{"formula": "plasma-free ALD of Rh on Rh(111) with (ethylcyclopentadienyl)(1,3-cyclohexadiene)Rh(I) dosed first and H2O second", "case": "doses: 10 Pa for 2 s then 100 Pa for 10 s, with 5 s purges, chd: 1,3-cyclohexadiene", "xc": "a mean-field microkinetic model on optB88-vdW//rev-vdW-DF2 (worse than guessing on published processes)", "remark": "this model missed its lab check; the model has no sink for the precursor's carbon, so any that stays limits growth; no growth of Rh, with solid C favoured; that may be false, as this functional puts deposition too far uphill; not yet steady", "net Rh growth per cycle (300 °C) [atoms/nm²]": 0.0088}